B3LYP gives Hf3Zr3S2Se10 (Cm) (remark: doubtful: it includes the strain energy of another functional's geometry) a mixing energy relative to Zr$_{3}$SSe$_{5}$ and Hf$_{3}$SSe$_{5}$ in the P31m structure of 0.591 meV/atom.